According to HSE06, InAlPAs (P3m1) has a calculated band gap of 2.06 eV.

According to B1WC, CdHg₂ZnTe₄ (P4̄m2) has a calculated band gap of 0.67 eV.

At the HSE06 level, Cs3RbNa2As2 (P3m1) shows a calculated band gap of 0.73 eV.

According to r²SCAN0, inverse perovskite Ca₃SnO has a calculated band gap of 1.14 eV.

At the HSE06 level, Cs₄HgP₂ (R3̄m) shows a calculated band gap of 1.35 eV.

According to GLLB-SC, BaSeS (Cmcm) has a calculated band gap of 2.23 eV.

According to TASK, Be₂Zn₃CdSe₂Te₄ (C2) (uniaxially strained by -1% along [100]) has a calculated band gap of 2.52 eV.

Experimentally, unstrained PtGe2 (Pnnm) has a band gap of 0 eV (metallic, no gap). According to r²SCAN, PtGe2 (Pnnm) (+1.2% uniaxial strain along [001]) has a calculated band gap of 0.00 eV.

According to HSEsol, Zr₂Zn₂GaGe (P6̄m2) has a calculated band gap of 0.00 eV.

At the HSE06 level, MgCdZn₃S₅ (R3m) (uniaxially strained by -1% along [11̄00]) shows a calculated band gap of 2.86 eV.

At the HSE06 level, Ti₂RhPtSi₂ (P6̄m2) (same cell size and shape as Ti₂RhPtGa₂) shows a calculated band gap of 0.00 eV.

According to HSE06, HfZr₄S₁₀ (C2/m) has a calculated band gap of 1.69 eV.

Measurements on unstrained ZnO (P63mc) find a band gap of 3.2 eV (bulk). At the rev-vdW-DF2 level, wurtzite zinc(II) oxide (ε_biax = -0.75% in the (101̄0) plane) shows a calculated band gap of 0.73 eV.

At the HSE06 level, AlIn₃GeO₈ (Cm) (same cell size and shape as AlGa₃GeO₈) shows a calculated band gap of 3.72 eV.

At the HSE06 level, NiCu₂In (P4/mmm) shows a calculated band gap of 0.00 eV.

At the HSE06 level, Fe₃Ge (Fm3̄m) shows a calculated band gap of 0.00 eV.

According to HSE06, Rb2Ca2SbBi (P4mm) (+1.5% uniaxial strain along [100]) has a calculated band gap of 1.73 eV.

According to GW (G0W0 from PBEsol), Na₂YGaS₄ (I4̄) has a calculated band gap of 4.59 eV.

According to PBEsol, BaMgAl₃ (I4̄m2) (uniaxially strained by +2% along [100]) has a calculated band gap of 0.00 eV.

At the HSE06 level, Rb₂Li₂ThO₄ (C2/m) (ε_biax = +0.75% in the (010) plane) shows a calculated band gap of 5.01 eV.

According to HSEsol, Na4Be4AsP3 (I4mm) (at 9 GPa) has a calculated band gap of 2.11 eV.

According to DD-RSH-CAM, BiCuO₂ (P6₃/mmc) has a calculated band gap of 2.25 eV.

According to RS-DDH+SOC, Ba₂SrPbTe₄ (P2/m) has a calculated band gap of 2.18 eV.

According to r²SCAN-L, LiRh₂Ge (Fm3̄m) has a calculated band gap of 0.00 eV.